TiNi2Al [P6_3/mmc], neutral Ti antisite on the Ni site, 32-site supercell, all Δμ = 0 relative to the elemental phases by GGA-PBEsol → formation energy E_f 2.06 eV
FeCoPt2 [Cm], (010) surface, 5.4 Å film by GGA-PBEsol → total magnetic moment per atom 1.43 μB/atom
Co21Ga2B6 [Fm-3m], Co-site Fe (next to 2 B), site fraction 1/21 by GGA-PBEsol → DOS near E_F (about ±0.4 eV) 1.141 states/eV per atom, spin polarisation in the vicinity of the Fermi level -39.14 %, net spin magnetisation per cell 20.84 μ_B, largest local spin magnetic moment μ_spin 2.232 μ_B
HfZrSnS6 [R3], sheet, 2 layers by HSE12 → theoretical VBM–CBM gap 1.87 eV
Pb8Sn2Se5Te5 [P1], Te-site Sb (site 2 of 5), site fraction 1/10 by r²SCAN → theoretical largest gap near E_F 0.354 eV, theoretical electronic gap between occupied and empty levels 0.000 eV
ScNiGa5 [P4/mmm], neutral Ga antisite on the Ni site, 28-site supercell, all Δμ = 0 relative to the elemental phases by r²SCAN → formation energy E_f 2.58 eV
Ba3SnN [P63/mmc], (11-20) surface, 11.3 Å film by HSE → DOS near E_F (about ±0.2 eV) 0.590 states/eV per atom
Sc3Au2Cu [P4/mmm], (101) face, film 6.3 angstroms in thickness by GGA-PBEsol → vacuum work function 3.51 eV
BeZnSi2P4 [I-4], Ga substituting for Zn, 1 in 4 by r²SCAN → cell length a 5.245 angstrom, unit-cell edge length c 10.31 angstrom, mean distance between the dopant and its 4 nearest neighbours 2.353 angstrom, relative variation of the volume per atom -0.164 %
Sc4Au2AgGa [R-3m], (11-20) surface, 11.9 Å film by GGA-PBEsol → vacuum work function 3.81 eV
Sc6Te2Se [C2/m], neutral Se self-interstitial, supercell of 27 atoms by r²SCAN → largest displacement of a host atom 0.494 angstrom
AsSeCl [P3m1], sheet, 1 layer by DFT-LDA → harmonic mean of the directional hole effective masses 0.813 mₑ